Computed values

CrFe2 (P-3m1), (11-20) surface; r2SCAN meta-GGA; electron work function 4.58 eV